DFT results

1. a-InGaO (In:Ga = 1:5), O atom (bonded to 3 Ga; 2.95 Å from the defect) at interstitial H (charge +1; as a hydroxyl; nearest metals Ga at 2.4 Å, Ga at 2.5 Å, Ga at 2.6 Å, In at 2.8 Å and Ga at 2.8 Å): HSE06 on r2SCAN geometries (remark: such values missed their lab check; a learned potential made the glass) NQCC C_Q for ¹⁷O 5.65 MHz
2. non-crystalline In–Ga–Zn oxide with [In]:[Ga]:[Zn] = 3:1:1, O atom (bonded to 3 In; 2.96 Å from the defect) at an O vacancy holding one H (charge +1; as H on metal; the missing O was bonded to 2 In and 2 Zn; nearest metals Zn at 1.7 Å, Zn at 1.8 Å, In at 2.5 Å, In at 2.7 Å and Zn at 3.6 Å): HSE06 on r2SCAN geometries (remark: such values missed their lab check; a learned potential made the glass) NQCC C_Q for ¹⁷O 5.56 MHz
3. non-crystalline In–Ga–Zn oxide with [In]:[Ga]:[Zn] = 2:1:3, O atom (bonded to 2 In and 2 Zn; 3.43 Å from the defect) at an O vacancy holding one H (charge +1; as H on metal; the missing O was bonded to 3 In; nearest metals In at 2.1 Å, In at 2.2 Å, In at 2.6 Å, Ga at 2.7 Å and Ga at 3.2 Å): HSE06 on r2SCAN geometries (remark: such values missed their lab check; a learned potential made the glass) NQCC C_Q for ¹⁷O 1.95 MHz
4. amorphous In-Ga-Zn oxide (In:Ga:Zn = 4:1:1), O atom (bonded to 2 In and 1 Zn; to 3 In and 1 Zn without the defect; 1.43 Å from the defect) at interstitial H (charge -1; as a hydroxyl; nearest metals Zn at 2.5 Å, In at 2.5 Å, In at 2.7 Å, In at 2.8 Å and In at 3.0 Å): LAK on r2SCAN geometries (remark: such values missed their lab check; a learned potential made the glass; metals trap two of the electrons, and in HSE06 such forms are almost never as stable as charge +1; includes a lasting rearrangement of the glass) NQCC C_Q for ¹⁷O 3.69 MHz
5. a-InGaO (In:Ga = 2:1), O atom (bonded to 4 In; 3.65 Å from the defect) at an O vacancy (charge 0; the missing O was bonded to 3 In and 1 Ga; nearest metals In at 2.0 Å, In at 2.1 Å, In at 2.1 Å, Ga at 2.3 Å and Ga at 4.0 Å): r2SCAN (remark: such values missed their lab check; a learned potential made the glass; it may ionize in a larger cell) NQCC C_Q for ¹⁷O -1.89 MHz, quadrupolar asymmetry parameter η_Q 0.14
6. a-InGaO (In:Ga = 1:2), O atom (bonded to 2 In and 1 Ga; 3.75 Å from the defect) at an O vacancy (charge +2; the missing O was bonded to 1 In and 2 Ga; nearest metals Ga at 2.0 Å, Ga at 2.3 Å, In at 2.5 Å, Ga at 2.9 Å and Ga at 3.1 Å): r2SCAN (remark: such values missed their lab check; a learned potential made the glass) NQCC C_Q for ¹⁷O -4.44 MHz, quadrupolar asymmetry parameter η_Q 0.87
7. amorphous InGaZnO4 (cooled at 3 K/ps), O atom (bonded to 1 In, 1 Ga and 2 Zn; 3.06 Å from the defect) at interstitial H (charge +1; as a hydroxyl; nearest metals Ga at 2.5 Å, In at 2.7 Å, Ga at 2.9 Å, In at 3.1 Å and Zn at 3.1 Å): HSE06 on r2SCAN geometries (remark: such values missed their lab check; a learned potential made the glass) NQCC C_Q for ¹⁷O -2.42 MHz
8. a-InZnO (In:Zn = 1:5), O atom (bonded to 4 Zn; 3.09 Å from the defect) at an O vacancy holding one H (charge -1; as H on metal; the missing O was bonded to 2 In and 2 Zn; nearest metals Zn at 1.8 Å, Zn at 2.0 Å, In at 2.3 Å, In at 2.7 Å and Zn at 3.4 Å): LAK on r2SCAN geometries (remark: such values missed their lab check; a learned potential made the glass; it may ionize in a larger cell; metals trap two of the electrons, and in HSE06 such forms are almost never as stable as charge +1) NQCC C_Q for ¹⁷O -1.46 MHz
9. amorphous Ga2O3, O atom (bonded to 3 Ga; 1.97 Å from the defect) at an O vacancy with one H 3.0 Å away (charge -1; as H on metal; the missing O was bonded to 3 Ga; the metals nearest to the vacant site are Ga at 1.0 Å, Ga at 1.8 Å, Ga at 2.5 Å, Ga at 3.0 Å and Ga at 3.2 Å): LAK on r2SCAN geometries (remark: such values missed their lab check; a learned potential made the glass; metals trap two of the electrons; includes a lasting rearrangement of the glass) NQCC C_Q for ¹⁷O 3.53 MHz
10. non-crystalline In–Ga–Zn oxide with [In]:[Ga]:[Zn] = 1:4:1, O atom (bonded to 1 In and 2 Ga; 3.38 Å from the defect) at an O vacancy (charge 0; the missing O was bonded to 2 Ga and 1 Zn; nearest metals Ga at 1.5 Å, Ga at 1.6 Å, Zn at 2.7 Å, Ga at 3.0 Å and Ga at 3.5 Å): HSE06 on r2SCAN geometries (remark: such values missed their lab check; a learned potential made the glass) NQCC C_Q for ¹⁷O 5.64 MHz
11. amorphous Ga-Zn oxide (Ga:Zn = 1:1), O atom (bonded to 3 Ga; 3.38 Å from the defect) at an O vacancy (charge 0; the missing O was bonded to 3 Ga; nearest metals Ga at 1.6 Å, Ga at 1.7 Å, Ga at 2.4 Å, Zn at 3.0 Å and Zn at 3.4 Å): HSE06 on r2SCAN geometries (remark: such values missed their lab check; a learned potential made the glass) NQCC C_Q for ¹⁷O 5.45 MHz
12. a-GaZnO (Ga:Zn = 1:2), O atom (of a hydroxyl; neighbours Ga at 1.91 Å (which has 4 O), Zn at 2.06 Å (4 O), Zn at 2.15 Å (4 O); H at 0.980 Å; 0.98 Å from the defect) at interstitial H (charge -1; as a hydroxyl; nearest metals Ga at 2.4 Å, Zn at 2.4 Å, Zn at 2.5 Å, Zn at 2.6 Å and Zn at 2.7 Å): LAK on r2SCAN geometries (remark: such values missed their lab check; a learned potential made the glass; metals trap two of the electrons, and in HSE06 such forms are almost never as stable as charge +1) NQCC C_Q for ¹⁷O -5.70 MHz, quadrupolar asymmetry parameter η_Q 0.74